First-principles data

compound	symmetry	system	method	remark	result
hydroxylated monoclinic HfO2(-111), with 2.3 terminal OH and 2.3 bridging OH per nm²	-	N atom (bonded to 2 C and Si, and to Hf of the surface) of intact adsorbed SiMe2(NMe2)2, coverage 0.76 per nm²	PBEsol ΔSCF on r2SCAN+rVV10 geometries	its lab check passed, but had no case like this	nitrogen 1s ionisation energy referred to the adsorbate-free surface's vacuum level after calibration against a single measured line 404.17 eV
Zr(MeCp)2Me(OMe) adsorbed on hydroxylated α-Al2O3(0001), with 15.3 bridging OH per nm²	-	coverage 0.73 per nm², intact	r2SCAN+rVV10	-	Bader charge on the adsorbate (net, positive for electron loss) 0.01 e; adsorption-induced vacuum level shift 0.13 eV
β-Ga$_2$O$_3$:Nb (C2/m) with [Nb] = 3.2×10²¹ cm⁻³ (8.33% of the Ga sites)	-	periodically repeated neutral dopants, site with 6 O neighbors and point symmetry m, r2SCAN lattice constants of the pristine host, no SOC	LAK on r2SCAN geometries	the same calculation in HSE06 missed its lab check; dopant states pin the Fermi level, so the carrier count is an estimate	calculated ΔE$_g$ on doping (host-like band edges) 0.361 eV
wurtzite cadmium sulfide	P6$_3$mc, hexagonal	$\mathrm{Ga_{Cd}}$ defect	HSE06	this method missed its lab check	max. stable charge state q 1 e; lower limit of the stable charge states 0.00 e
Cu2O(100) with 5.6 bridging OH per nm² (a model of copper's native oxide)	-	reaction C5H7O2* + H2O → Hacac + OH* at a full inhibitor layer of acetylacetone (enol) (bound by Hacac + OH* → C5H7O2* + H2O; 2.8 per nm²), 1.43 nm² cell, gas at 10 Pa	transition-state theory on r2SCAN+rVV10	this method missed its lab check on layers' densities and losses; a higher saddle may lie on the way; the saddle covers only part of the step; the top comes before the co-reactant splits	Arrhenius activation energy of the surface reaction starting from the adsorbed state at 250 °C 0.80 eV; log10 of the first-order pre-exponential factor for reaction of the adsorbed species in s⁻¹ at 250 °C 12.5; log10 of the surface reaction rate constant relative to the adsorbed state, k in s⁻¹, T = 250 °C 4.9; log10 of the reverse rate constant in s⁻¹ at 250 °C 5.7; log10 of the probability of reaction per gas-surface collision at 250 °C -7.2
gaseous Ru(OMe)2	-	name: dimethoxoruthenium	binary-encounter-Bethe (BEB) theory on Hartree-Fock orbitals with an ωB97M-V threshold	not checked against measurements; Hartree-Fock's electronic state may differ from DFT's	k$_{iz}$ (Maxwellian, T$_e$ = 2 eV) 3e-16 m³/s; k$_{iz}$ (Maxwellian, T$_e$ = 3 eV) 2.4e-15 m³/s; k$_{iz}$ (Maxwellian, T$_e$ = 5 eV) 1.6e-14 m³/s; k$_{iz}$ (Maxwellian, T$_e$ = 10 eV) 8.5e-14 m³/s
2H-tungsten diselenide	P6$_3$/mmc, hexagonal	$\mathrm{N_{Se}}$-$\mathrm{H_{i}}$, 2H polytype, at the measured lattice, charge 0, C3v symmetry, local vibrational mode: the highest of 5, mainly a stretch of N-H	PBEsol	-	ν$_{harm}$ 3362 cm⁻¹
the gas-phase reaction SiH2Me2 + HF → SiHMe2F + H2	-	-	transition-state theory on CCSD(T)//PBE0-D3(BJ)	not checked against measurements; the barrier from the reactants' complex may be much higher	lg(k′/s⁻¹) at 200 °C and 100 Pa coreactant partial pressure, pseudo-first-order -10.9; lg(k′/s⁻¹) at 300 °C and 100 Pa coreactant partial pressure, pseudo-first-order -8.5; lg(k′/s⁻¹) at 400 °C and 100 Pa coreactant partial pressure, pseudo-first-order -6.7
CH$_3$NH$_2$* dissociation to CH$_3$NH* + H* over Si-terminated TiSi(210) (lattice constants b < c < a)	-	-	rev-vdW-DF2	this method missed its lab check	activation energy from the adsorbed reactant 1.19 eV; apparent activation energy relative to the gas-phase reactant -0.19 eV
wurtzite ZnO	P63mc	Ag on Zn's site next to interstitial Zn, charge +1, atom: Zn with 4 O at 1.88 to 2.07 Å, 1 Ag at 2.40 Å and 3 Zn at 2.61 to 2.70 Å, part of the defect	PBEsol ΔSCF on r2SCAN geometries	such values missed their lab check, which had only other elements	ΔE$_B$(Zn 2p) relative to the perfect crystal 1.03 eV
the aqueous cleavage of the Ga-As bond of Ga(OH)2(H2O)-AsH2 (a cluster model of GaAs) by water	-	6 further explicit waters, in pure water, hydrolysis	LC-ωPBE-D3(BJ)/SMD//B3LYP-D4	this method missed its lab check; in ωB97M-V/SMD it lies below a neighboring minimum, so is no barrier from that side; includes the metal's uptake of water; the metal may hold too few waters	ΔG of TS2 vs. separated reactants (Ga–As cleavage, 25 °C) -0.9 kJ mol⁻¹
Si(100)-(2×1)-H with singly H-terminated dimer atoms	-	reaction Si-H* + Si(nPr)Cl3 → Si-Si(nPr)Cl2* + HCl (ligand exchange on a hydrogen-ended surface), 1.18 nm² surface cell	transition-state theory on r2SCAN+rVV10	not checked against measurements; another reaction may be faster	lg(r/s⁻¹) per free surface site, gas → TS, 1 Torr, 100 °C -20.3; lg(r/s⁻¹) per free surface site, gas → TS, 1 Torr, 200 °C -16.0; lg(r/s⁻¹) per free surface site, gas → TS, 1 Torr, 300 °C -13.1; lg(r/s⁻¹) per free surface site, gas → TS, 1 Torr, 400 °C -11.1; lg(k/s⁻¹), adsorbed state → TS, at 100 °C -11.8; lg(k/s⁻¹), adsorbed state → TS, at 200 °C -6.7